tetragonal intermetallic Sc4TaRu5 [#123] | r²SCAN | crystallographic density Dx 8.90 g cm⁻³ | energy above the lowest-energy combination of other phases 18 meV per atom | cohesive energy of the solid 6.18 eV atom⁻¹ | electronic DOS g(EF) 0.49 per eV per atom
monoclinic barium palladium selenide (BaPd2Se4) [#11] | r²SCAN | adsorption energy of CH3 calculated with the r²SCAN functional 1.25 eV
rhombohedral Sc4GeSe3 [#166] | r2SCAN+rVV10 | crystallographic density Dx 4.97 g cm⁻³ | energy above the lowest-energy combination of other phases 41 meV per atom | cohesive energy of the solid 5.28 eV atom⁻¹ | electronic DOS g(EF) 0.40 per eV per atom
orthorhombic lanthanum gallium oxide (La4Ga6O15) [#46], (101) face | r²SCAN | E_surf 1.2 J m⁻²
orthorhombic CdZn2Te2S [#36] | r2SCAN+rVV10 | bulk elastic modulus 56 GPa
Mg4Pd5Sb4 [R3m] | r2SCAN+rVV10 | bulk elastic modulus 100 GPa
hexagonal intermetallic U2Al [#191], (11-22) face | r²SCAN | work function φ 3.4 eV
cubic intermetallic LiPtGa2 [#225] | r²SCAN | elastic shear modulus 36 GPa | Young's modulus 98 GPa
trigonal intermetallic Y2ZnGa3 [#156] | r²SCAN | elastic shear modulus 51 GPa | Young's modulus 125 GPa
tetragonal sodium aluminum telluride (NaAlTe2) [#140], (110) face | r2SCAN+rVV10 (remark: about 1.7 eV more on a face of like energy) | CBM depth below vacuum (semi-local functional) 2.35 eV | semilocal IP 4.09 eV
rhombohedral gallium aluminum oxide (GaAl7O12) [#148], interstitial Fe | the study of a defect (r2SCAN, against HSE06's band edges) | E_form (mid-gap Fermi level, growth conditions favoring the defect) 4.62 eV | interstitial E_f at EF = Eg/2 (elemental chemical potential) 4.62 eV
triclinic cesium lead oxide (Cs2PbO2) [#2], (011) face | r2SCAN+rVV10 | ionization potential 3.2 eV
cassiterite (SnO2), Sb substitutional on Sn | a hydrogen-like model (on r2SCAN's band mass) (remark: a hydrogen-like estimate) | donor level below the CBM (HSE06) 0.03 eV | deepest defect level from the nearest band edge (HSE06) 0.03 eV
orthorhombic MgCdSeS [#33] | r2SCAN+U, scaled to measurement | Mn²⁺ luminescence energy from r2SCAN+U 2.27 eV
hexagonal NaLiCO3 [#189] | r²SCAN | theoretical bandgap 5.0 eV
trigonal hafnium titanium nitride (Hf2Ti3N4) [#164], N interstitial | r²SCAN | Eb of one added N atom 2.92 eV | volume change on inserting one N atom 1.9 Å^3 | change in total magnetic moment of the cell on adding one N atom 0.00 μB
trigonal magnesium zinc arsenide (Mg2ZnAs2) [#156] | r2SCAN+rVV10 | bulk elastic modulus 65 GPa
rhombohedral DySbTe3 [#160] | HSE06+D3 | crystallographic density Dx 7.18 g cm⁻³ | energy above the lowest-energy combination of other phases 64 meV per atom
CuZn2GaS4 [Cm] | HSE | theoretical lowest direct bandgap 1.66 eV | theoretical SOC-corrected band gap 1.66 eV | crystallographic density Dx 4.17 g cm⁻³ | energy above the lowest-energy combination of other phases 30 meV per atom
cubic GeAs4Se8 [#216], neutral Ge monovacancy | r2SCAN+rVV10 | M_tot(with vacancy) − M_tot(pristine) 0.00 μB
monoclinic hafnium telluride (HfTe3) [#11] | DFT-LDA | net magnetic moment μ 0.0 μB per atom
NiGeSb [Pbca] | r²SCAN | elastic shear modulus 67 GPa | Young's modulus 166 GPa
MgRu2O6 [P42/mnm], bands: r2scan | r²SCAN | bandwidth W of the frontier d states 2.79 eV | largest hopping integral in the frontier d bands 0.397 eV | frontier d-level spread 0.49 eV
Pd23ZnSb12Te12 [R3] | r²SCAN | net magnetic moment μ 0.0 μB per atom